GW (G0W0@PBE) run on cubic SrF2 (Fm-3m, #225), -0.75% (001) biaxial strain finished: calculated smallest direct gap = 10.40 eV